Calculated properties

With SCAN, we obtain for Mn3CoNi4 (P4/mmm) (remark: doubtful: it includes the strain energy of another functional's geometry) an energy of formation of 0.03 eV per atom.
With PBEsol, we obtain for ScCuTe2 (R-3m) an energy of formation of -0.61 eV per atom.
Calculations on Mg3ZnSTe3 (R3m) with PET-OMat-S (machine-learned potential) yield an energy of formation of -0.87 eV per atom.
Calculations on InAl4N2P3 (R3m) with r2SCAN+rVV10 (remark: doubtful: it includes the strain energy of another functional's geometry) yield an energy of formation of -0.65 eV per atom.
Calculations on InGeSb (R3m) with PET-OMat-S (machine-learned potential) yield an energy of formation of 0.10 eV per atom.
Calculations on CoNiAs (P-62m) with PBEsol yield an energy of formation of -0.23 eV per atom.
With PBEsol, we obtain for Y2TiIr3 (P4/mmm) an energy of formation of -0.76 eV per atom.
Calculations on Rb2AgNbO4 (I-42m) with SevenNet-0+D3(BJ) (machine-learned potential) yield an energy of formation of -1.77 eV per atom.
With PBEsol, we obtain for Zr5VC6 (C2/m) (remark: doubtful: two programs disagree under PBEsol) an energy of formation of -0.79 eV per atom.
With RPA@r2SCAN, we obtain for LiMgPtPb (F-43m) (remark: doubtful: it includes the strain energy of another functional's geometry) an energy of formation of -0.51 eV per atom.
With SevenNet-0 (machine-learned potential), we obtain for KO3I (P21/m) (remark: doubtful: it relaxed to a cell whose proportions differ from the given one's by over 8%) an energy of formation of -1.02 eV per atom. In the lab, KO3I (P21/m) shows a formation enthalpy of -508.2 kJ/mol (monoclinic, 298 K).
Calculations on CdMgSTe (I-4m2) with PBEsol yield an energy of formation of -0.71 eV per atom.
Calculations on Ti4NiGaN2 (P-6m2) with PET-OMat-S (machine-learned potential) yield an energy of formation of -1.13 eV per atom.
Calculations on AuS (gold monosulfide) (Fm-3m) with MACE-MPA-0 (machine-learned potential) (remark: doubtful: it includes the strain energy of another functional's geometry) yield an energy of formation of 0.19 eV per atom.
With LDA, we obtain for AlB4N3As2 (R3m) (remark: doubtful: it includes the strain energy of another functional's geometry) an energy of formation of -0.37 eV per atom.
Calculations on Cs2TeCl4Br2 (I4/mmm) with PET-MAD-S 1.6 (machine-learned potential) yield an energy of formation of -1.49 eV per atom.